- MgSbO2F in P21/m: MS-PBEl hole mass (harmonic mean over directions) 1.694 m_e
- NbZn2 in P6/mmm: MACE-MPA-0 (machine-learned potential) shear modulus (Hill average) 71.25 GPa, Young's modulus (Hill average) 181.8 GPa, elastic constant C11 236.1 GPa, elastic constant C12 60.35 GPa, elastic constant C13 110.3 GPa, elastic constant C33 182.1 GPa
- Cu2HgTiSe4 in I-42m, #121: r2SCAN (remark: doubtful) mean electron effective mass 0.66 m_e
- CsK2P in Fm-3m, #225: r2SCAN volume 33 Å³/atom
- ZnAlAsS in R3m, #160: r2SCAN mean electron effective mass 0.20 m_e
- IrPdO2 in R-3m: PBEsol (remark: doubtful: two programs disagree under PBEsol) Drude plasma energy (along c) 0.763 eV, resistivity times mean free path, ρλ (along c) 342.8 10⁻¹⁶ Ω m²
- Ca2Cu4SeS3 in Cm, #8: PBEsol (remark: doubtful) mean electronic relative permittivity 9.080, long-wavelength refractive index (mean over directions) 3.013
- NbRuZn2 in P4/mmm, #123: HSE06 (remark: without LO-TO splitting) highest zone-center phonon frequency 267 cm-1
- CuInSn in P4_2/mmc, #131: r2SCAN phonon-limited resistivity at 300 K 8 μΩ cm
- MnFeSi4 in P4/mmm, #123: optB86b-vdW+SOC net magnetic moment 0.1 μB/atom
- Sc2ZnO4 in R3m, #160: RS-DDH calculated smallest direct gap 5.364 eV
- Ta2Al3Sn in Fmmm, #69: r2SCAN-L calculated band gap 0.0 eV
- Sc2ZrMg in Pmm2, #25: r2SCAN formation energy 0.0 eV/atom
- Ca2CN2BrI in Cm, #8: PBEsol static dielectric constant 8
- PtPdNi2Si2 in P4mm, #99: PET-OMat-S (machine-learned potential) elastic constant C44 63.04 GPa, Poisson's ratio (Hill average) 0.353, longitudinal speed of sound in a polycrystal 5.220 km/s, transverse speed of sound in a polycrystal 2.485 km/s, elastic Debye temperature 355.2 K
- MgScNO in P4/mmm, #123, +2.4% strain along [001], no Poisson relaxation: SCAN energy relative to the unstrained cell 6.187 meV/atom, uniaxial stress, positive in tension 7.912 GPa